Simulation summary

Cs2SeS2 (Cmc21), neutral Se vacancy, 40-atom cell, from the pure elements
functional: DFT-LDA
remark: doubtful: it includes the strain energy of another functional's geometry
defect formation energy: 0.9 eV

monoclinic Zr2TiGeO8 (C2/m, No. 12), V_Zr^{0}, 36-atom cell, from the pure elements
functional: GGA-PBEsol
defect formation energy: 15.6 eV

orthorhombic Ca5Pd2Ge (Fmmm, No. 69), V_Pd^{0} (site 2 of 2), 32-atom cell, from the pure elements
functional: PET-OMat-S (machine-learned potential)
remark: doubtful: a label or description may not fit the structure that was computed
defect formation energy: 1.8 eV

ZrBi (P4/nmm), neutral C interstitial, 32-atom cell, Zr-rich
functional: PET-MAD-S 1.6 (machine-learned potential)
remark: doubtful
defect formation energy: 0.7 eV

CdFe2O4 (I41/amd), neutral Cd vacancy, 28-atom cell, from the pure elements
functional: GGA-PBEsol
defect formation energy: 2.0 eV

MgAl4O7 (C2/c), neutral O vacancy (site 3 of 4), 48-atom cell, from the pure elements
functional: GGA-PBEsol
defect formation energy: 6.3 eV

rhombohedral Y8PtSe3S4 (R-3m, No. 166), H_i^{0}, 32-atom cell, from the pure elements
functional: PET-MAD-S 1.6 (machine-learned potential)
defect formation energy: -0.1 eV

orthorhombic CuFe2S3 (Pnma, No. 62), V_Cu^{0}, 24-atom cell, from the pure elements
functional: GGA-PBEsol
defect formation energy: 0.8 eV

triclinic Y8GaAl2 (P-1, No. 2), Al_i^{0}, 33-atom cell, from the pure elements
functional: PET-OMat-S (machine-learned potential)
defect formation energy: 0.0 eV

hexagonal Sc2Ni12P7 (P-6, No. 174), P_Sc^{0} (15-fold site), 42-atom cell, from the pure elements
functional: r2SCAN-L
remark: doubtful: it includes the strain energy of another functional's geometry
defect formation energy: 4.7 eV

triclinic Pt4Pd5Ge4 (P-1, No. 2), V_Ge^{0}, 26-atom cell, from the pure elements
functional: GGA-PBEsol
defect formation energy: 2.1 eV

tetragonal Ag12Zn3Al (P4/mmm, No. 123), V_Ag^{0} (site 5 of 5), 32-atom cell, from the pure elements
functional: r²SCAN
defect formation energy: 0.7 eV